Relaxed structures from a DFT study of CH2CNCCH adsorbed on Co/Si-terminated CoSi2(110)

They can include metastable forms and reference structures, such as a clean host or a free molecule. Learned potentials proposed many of the starting structures, and made any amorphous part.

A slab (C4Co30H3NSi60), relaxed in rev-vdW-DF2 with the first 54 atoms held:
98
Lattice="11.3475 0 0 -3.7825 10.6985 0 0 0 22.5" pbc="T T F"
Co 0 0 6
Si 6.935 0.446 6
Si 9.456 1.337 6
Co 5.043 1.783 6
Si 0.63 2.229 6
Si 3.152 3.12 6
Co -1.261 3.566 6
Si 5.674 4.012 6
Si 8.195 4.904 6
Co 3.783 5.349 6
Si -0.63 5.795 6
Si 1.891 6.687 6
Co -2.522 7.132 6
Si 4.413 7.578 6
Si 6.935 8.47 6
Co 2.522 8.915 6
Si -1.891 9.361 6
Si 0.63 10.253 6
Si 1.261 0.446 7.891
Co 8.195 0.892 7.891
Si 3.783 1.337 7.891
Si 6.304 2.229 7.891
Co 1.891 2.675 7.891
Si 8.826 3.12 7.891
Si 0 4.012 7.891
Co 6.935 4.458 7.891
Si 2.522 4.904 7.891
Si 5.043 5.795 7.891
Co 0.63 6.241 7.891
Si 7.565 6.687 7.891
Si -1.261 7.578 7.891
Co 5.674 8.024 7.891
Si 1.261 8.47 7.891
Si 3.782 9.361 7.891
Co -0.63 9.807 7.891
Si 6.304 10.253 7.891
Co 0 0 9.783
Si 6.935 0.446 9.783
Si 9.456 1.337 9.783
Co 5.043 1.783 9.783
Si 0.63 2.229 9.783
Si 3.152 3.12 9.783
Co -1.261 3.566 9.783
Si 5.674 4.012 9.783
Si 8.195 4.904 9.783
Co 3.783 5.349 9.783
Si -0.63 5.795 9.783
Si 1.891 6.687 9.783
Co -2.522 7.132 9.783
Si 4.413 7.578 9.783
Si 6.935 8.47 9.783
Co 2.522 8.915 9.783
Si -1.891 9.361 9.783
Si 0.63 10.253 9.783
Co 8.209 0.944 11.617
Co 6.93 4.448 11.644
Co 5.672 7.999 11.631
Si 3.818 9.399 11.637
Si 6.268 10.234 11.633
Si 1.253 0.379 11.662
Si 3.778 1.331 11.669
Si 6.28 2.244 11.693
Co 1.854 2.643 11.727
Si -0.019 4.047 11.734
Si 2.53 4.893 11.702
Si 5.028 5.787 11.709
Co 0.657 6.27 11.651
Si 7.585 6.667 11.699
Si -1.254 7.563 11.704
Si 1.27 8.532 11.666
Co -0.638 9.802 11.661
Si 8.87 3.16 11.758
Si 0.466 2.004 13.424
Si 1.969 6.944 13.435
Si 3.131 3.137 13.548
Co 2.616 9.091 13.49
Si -1.941 9.294 13.51
Si 0.657 10.317 13.503
Co 7.468 10.552 13.487
Si 6.97 0.587 13.564
Si 9.405 1.302 13.57
Co 5.017 1.847 13.555
Si 5.644 4.093 13.579
Si 8.13 4.848 13.57
Co 3.703 5.417 13.649
Si -0.488 5.833 13.638
Co -2.482 7.044 13.574
Si 4.439 7.635 13.585
Si 6.928 8.332 13.563
Co -1.235 3.643 13.714
C 2.129 5.057 14.733
N 1.873 3.739 14.82
C 1.039 6.076 14.842
C 0.618 3.094 14.926
C -0.448 3.416 15.762
H 0.869 6.535 15.825
H 10.179 2.644 16.035
H -0.38 4.266 16.445

A slab (C4Co30H3NSi60), relaxed in rev-vdW-DF2 with the first 54 atoms held:
98
Lattice="11.3475 0 0 -3.7825 10.6985 0 0 0 22.5" pbc="T T F"
Co 0 0 6
Si 6.935 0.446 6
Si 9.456 1.337 6
Co 5.043 1.783 6
Si 0.63 2.229 6
Si 3.152 3.12 6
Co -1.261 3.566 6
Si 5.674 4.012 6
Si 8.195 4.904 6
Co 3.783 5.349 6
Si -0.63 5.795 6
Si 1.891 6.687 6
Co -2.522 7.132 6
Si 4.413 7.578 6
Si 6.935 8.47 6
Co 2.522 8.915 6
Si -1.891 9.361 6
Si 0.63 10.253 6
Si 1.261 0.446 7.891
Co 8.195 0.892 7.891
Si 3.783 1.337 7.891
Si 6.304 2.229 7.891
Co 1.891 2.675 7.891
Si 8.826 3.12 7.891
Si 0 4.012 7.891
Co 6.935 4.458 7.891
Si 2.522 4.904 7.891
Si 5.043 5.795 7.891
Co 0.63 6.241 7.891
Si 7.565 6.687 7.891
Si -1.261 7.578 7.891
Co 5.674 8.024 7.891
Si 1.261 8.47 7.891
Si 3.782 9.361 7.891
Co -0.63 9.807 7.891
Si 6.304 10.253 7.891
Co 0 0 9.783
Si 6.935 0.446 9.783
Si 9.456 1.337 9.783
Co 5.043 1.783 9.783
Si 0.63 2.229 9.783
Si 3.152 3.12 9.783
Co -1.261 3.566 9.783
Si 5.674 4.012 9.783
Si 8.195 4.904 9.783
Co 3.783 5.349 9.783
Si -0.63 5.795 9.783
Si 1.891 6.687 9.783
Co -2.522 7.132 9.783
Si 4.413 7.578 9.783
Si 6.935 8.47 9.783
Co 2.522 8.915 9.783
Si -1.891 9.361 9.783
Si 0.63 10.253 9.783
Co 8.204 0.869 11.645
Si 8.794 3.098 11.629
Co 6.932 4.451 11.622
Si 5.073 5.818 11.65
Co 5.67 8.044 11.601
Si 1.258 0.446 11.676
Si 3.782 1.331 11.672
Si 6.306 2.21 11.668
Si -0.032 4.022 11.698
Si 2.597 4.918 11.735
Co 0.63 6.253 11.726
Si 7.556 6.687 11.678
Si -1.274 7.592 11.669
Si 1.267 8.486 11.672
Si 3.776 9.344 11.681
Co -0.626 9.808 11.66
Si 6.322 10.25 11.681
Co 1.869 2.706 11.82
Si 6.914 0.414 13.499
Si 9.471 1.294 13.516
Co 5.052 1.774 13.538
Co 10.006 3.517 13.516
Si 5.771 3.943 13.517
Si 8.204 4.88 13.536
Si 1.974 6.659 13.507
Co 8.78 7.137 13.532
Si 6.914 8.473 13.514
Si -1.928 9.339 13.506
Si 0.686 10.242 13.517
Co 7.565 10.679 13.547
Co 4.033 5.419 13.612
Si -0.744 5.825 13.555
Si 4.493 7.618 13.56
Co 2.55 8.872 13.556
Si 0.656 2.146 13.726
Si 3.195 3.092 13.661
C 0.37 4.785 14.792
N 1.604 5.253 14.751
C 2.813 4.476 14.912
C -0.002 3.396 14.99
C 3.821 5.073 15.689
H -0.424 3.042 15.937
H 4.657 4.475 16.052
H 3.585 5.964 16.279

A slab (C4Co30H3NSi60), relaxed in rev-vdW-DF2 with the first 54 atoms held:
98
Lattice="11.3475 0 0 -3.7825 10.6985 0 0 0 22.5" pbc="T T F"
Co 0 0 6
Si 6.935 0.446 6
Si 9.456 1.337 6
Co 5.043 1.783 6
Si 0.63 2.229 6
Si 3.152 3.12 6
Co -1.261 3.566 6
Si 5.674 4.012 6
Si 8.195 4.904 6
Co 3.783 5.349 6
Si -0.63 5.795 6
Si 1.891 6.687 6
Co -2.522 7.132 6
Si 4.413 7.578 6
Si 6.935 8.47 6
Co 2.522 8.915 6
Si -1.891 9.361 6
Si 0.63 10.253 6
Si 1.261 0.446 7.891
Co 8.195 0.892 7.891
Si 3.783 1.337 7.891
Si 6.304 2.229 7.891
Co 1.891 2.675 7.891
Si 8.826 3.12 7.891
Si 0 4.012 7.891
Co 6.935 4.458 7.891
Si 2.522 4.904 7.891
Si 5.043 5.795 7.891
Co 0.63 6.241 7.891
Si 7.565 6.687 7.891
Si -1.261 7.578 7.891
Co 5.674 8.024 7.891
Si 1.261 8.47 7.891
Si 3.782 9.361 7.891
Co -0.63 9.807 7.891
Si 6.304 10.253 7.891
Co 0 0 9.783
Si 6.935 0.446 9.783
Si 9.456 1.337 9.783
Co 5.043 1.783 9.783
Si 0.63 2.229 9.783
Si 3.152 3.12 9.783
Co -1.261 3.566 9.783
Si 5.674 4.012 9.783
Si 8.195 4.904 9.783
Co 3.783 5.349 9.783
Si -0.63 5.795 9.783
Si 1.891 6.687 9.783
Co -2.522 7.132 9.783
Si 4.413 7.578 9.783
Si 6.935 8.47 9.783
Co 2.522 8.915 9.783
Si -1.891 9.361 9.783
Si 0.63 10.253 9.783
Co 8.206 0.897 11.645
Co 6.947 4.445 11.602
Si 7.53 6.676 11.647
Co 5.653 8.017 11.615
Si 3.808 9.379 11.635
Si 1.248 0.455 11.673
Si 3.788 1.358 11.664
Si 6.312 2.226 11.675
Co 1.886 2.671 11.663
Si 8.837 3.115 11.674
Si -0.003 4.004 11.677
Si 2.523 4.903 11.677
Si 5.044 5.778 11.684
Si -1.331 7.551 11.733
Si 1.28 8.484 11.694
Co -0.631 9.82 11.726
Si 6.312 10.234 11.679
Co 0.621 6.272 11.818
Si 6.929 0.413 13.514
Si 9.494 1.321 13.498
Co 5.072 1.81 13.536
Si 0.589 2.186 13.518
Si 3.202 3.127 13.502
Si 5.7 4.017 13.517
Si 8.155 4.794 13.523
Co 3.806 5.331 13.539
Si 4.441 7.541 13.547
Co 2.603 8.916 13.513
Si -1.931 9.291 13.508
Co 10.08 3.554 13.551
Co 8.584 7.041 13.609
Si 6.828 8.444 13.572
Si 0.698 10.344 13.556
Co 7.569 10.639 13.55
Si -0.652 5.748 13.655
Si 1.93 6.595 13.723
N -0.757 8.426 14.748
C 0.501 8.827 14.791
C -1.221 7.066 14.908
C 1.655 7.972 14.996
C -2.379 6.899 15.685
H 2.204 7.96 15.944
H 8.691 5.908 16.046
H 8.597 7.739 16.278

A slab (C4Co30H3NSi60), relaxed in rev-vdW-DF2 with the first 54 atoms held:
98
Lattice="11.3475 0 0 -3.7825 10.6985 0 0 0 22.5" pbc="T T F"
Co 0 0 6
Si 6.935 0.446 6
Si 9.456 1.337 6
Co 5.043 1.783 6
Si 0.63 2.229 6
Si 3.152 3.12 6
Co -1.261 3.566 6
Si 5.674 4.012 6
Si 8.195 4.904 6
Co 3.783 5.349 6
Si -0.63 5.795 6
Si 1.891 6.687 6
Co -2.522 7.132 6
Si 4.413 7.578 6
Si 6.935 8.47 6
Co 2.522 8.915 6
Si -1.891 9.361 6
Si 0.63 10.253 6
Si 1.261 0.446 7.891
Co 8.195 0.892 7.891
Si 3.783 1.337 7.891
Si 6.304 2.229 7.891
Co 1.891 2.675 7.891
Si 8.826 3.12 7.891
Si 0 4.012 7.891
Co 6.935 4.458 7.891
Si 2.522 4.904 7.891
Si 5.043 5.795 7.891
Co 0.63 6.241 7.891
Si 7.565 6.687 7.891
Si -1.261 7.578 7.891
Co 5.674 8.024 7.891
Si 1.261 8.47 7.891
Si 3.782 9.361 7.891
Co -0.63 9.807 7.891
Si 6.304 10.253 7.891
Co 0 0 9.783
Si 6.935 0.446 9.783
Si 9.456 1.337 9.783
Co 5.043 1.783 9.783
Si 0.63 2.229 9.783
Si 3.152 3.12 9.783
Co -1.261 3.566 9.783
Si 5.674 4.012 9.783
Si 8.195 4.904 9.783
Co 3.783 5.349 9.783
Si -0.63 5.795 9.783
Si 1.891 6.687 9.783
Co -2.522 7.132 9.783
Si 4.413 7.578 9.783
Si 6.935 8.47 9.783
Co 2.522 8.915 9.783
Si -1.891 9.361 9.783
Si 0.63 10.253 9.783
Si 1.3 0.468 11.625
Co 1.891 2.688 11.617
Co 0.628 6.226 11.613
Si 1.228 8.447 11.638
Co -0.637 9.801 11.63
Co 8.201 0.898 11.729
Si 3.783 1.327 11.676
Si 6.296 2.238 11.668
Si 8.834 3.14 11.673
Si 0 4.006 11.679
Co 6.936 4.453 11.655
Si 2.52 4.895 11.667
Si 5.042 5.782 11.678
Si 7.566 6.679 11.682
Si -1.266 7.57 11.688
Si 3.736 9.354 11.708
Si 6.353 10.273 11.719
Co 5.661 8.056 11.827
Co 0.157 0.048 13.542
Si 6.858 0.402 13.509
Si 9.537 1.424 13.548
Co 5.03 1.746 13.532
Si 3.137 3.06 13.52
Co -1.231 3.602 13.544
Si 5.651 3.962 13.509
Si 8.227 4.911 13.523
Co 3.755 5.272 13.529
Si -0.623 5.811 13.51
Si 1.869 6.595 13.516
Co -2.516 7.129 13.546
Si 0.658 2.243 13.551
Si 4.363 7.453 13.617
Co 2.418 8.809 13.567
Si -1.831 9.328 13.562
Si 0.617 10.213 13.566
Si 6.986 8.47 13.666
N 4.189 10.294 14.823
C 5.475 10.667 14.81
C 3.645 9.003 14.98
C 6.661 9.842 14.963
C 4.332 7.967 15.673
H 7.155 9.735 15.938
H 3.728 7.13 16.031
H 5.236 8.171 16.252

A slab (C4Co30H3NSi60), relaxed in rev-vdW-DF2 with the first 54 atoms held:
98
Lattice="11.3475 0 0 -3.7825 10.6985 0 0 0 22.5" pbc="T T F"
Co 0 0 6
Si 6.935 0.446 6
Si 9.456 1.337 6
Co 5.043 1.783 6
Si 0.63 2.229 6
Si 3.152 3.12 6
Co -1.261 3.566 6
Si 5.674 4.012 6
Si 8.195 4.904 6
Co 3.783 5.349 6
Si -0.63 5.795 6
Si 1.891 6.687 6
Co -2.522 7.132 6
Si 4.413 7.578 6
Si 6.935 8.47 6
Co 2.522 8.915 6
Si -1.891 9.361 6
Si 0.63 10.253 6
Si 1.261 0.446 7.891
Co 8.195 0.892 7.891
Si 3.783 1.337 7.891
Si 6.304 2.229 7.891
Co 1.891 2.675 7.891
Si 8.826 3.12 7.891
Si 0 4.012 7.891
Co 6.935 4.458 7.891
Si 2.522 4.904 7.891
Si 5.043 5.795 7.891
Co 0.63 6.241 7.891
Si 7.565 6.687 7.891
Si -1.261 7.578 7.891
Co 5.674 8.024 7.891
Si 1.261 8.47 7.891
Si 3.782 9.361 7.891
Co -0.63 9.807 7.891
Si 6.304 10.253 7.891
Co 0 0 9.783
Si 6.935 0.446 9.783
Si 9.456 1.337 9.783
Co 5.043 1.783 9.783
Si 0.63 2.229 9.783
Si 3.152 3.12 9.783
Co -1.261 3.566 9.783
Si 5.674 4.012 9.783
Si 8.195 4.904 9.783
Co 3.783 5.349 9.783
Si -0.63 5.795 9.783
Si 1.891 6.687 9.783
Co -2.522 7.132 9.783
Si 4.413 7.578 9.783
Si 6.935 8.47 9.783
Co 2.522 8.915 9.783
Si -1.891 9.361 9.783
Si 0.63 10.253 9.783
Co 8.194 0.926 11.603
Co 1.893 2.658 11.643
Co 6.925 4.428 11.615
Co 5.695 8.014 11.623
Si 1.243 0.438 11.691
Si 3.804 1.372 11.726
Si 8.836 3.136 11.71
Si -0.008 4.01 11.698
Si 2.526 4.878 11.659
Si 5.036 5.782 11.682
Co 0.648 6.264 11.735
Si 7.567 6.653 11.69
Si -1.283 7.569 11.696
Si 1.317 8.472 11.703
Si 3.81 9.369 11.657
Co -0.628 9.806 11.675
Si 6.299 10.262 11.689
Si 6.254 2.212 11.764
Si 7.01 0.464 13.508
Si 0.623 2.238 13.532
Si 5.662 4.018 13.547
Co 3.749 5.34 13.517
Si -0.703 5.776 13.489
Si 4.422 7.542 13.531
Si 6.88 8.45 13.547
Si -1.978 9.31 13.472
Si 0.631 10.254 13.454
Si 9.412 1.316 13.556
Si 3.133 3.125 13.564
Co 10.063 3.561 13.584
Si 8.088 4.858 13.592
Co 8.777 7.094 13.57
Co 2.65 8.975 13.561
Co 7.543 10.697 13.56
Si 1.874 6.697 13.7
Co 5.05 1.732 13.81
C 1.142 9.296 14.991
C 1.653 7.988 15.086
C 5.084 0.795 15.598
C 5.271 2.145 15.869
H 2.153 7.73 16.031
N 1.306 10.287 15.997
H 6.268 2.485 16.168
H 4.439 2.737 16.259
